Calculated properties

zinc-blende GaAs in F-43m, Si on As's site next to Te on As's site, charge 0, Cs symmetry
functional: HSE06 at r2SCAN's lattice
mean distance from Si to 4 Ga neighbours (for the defect's Si, 64-site cell, one k-point): 2.369 Å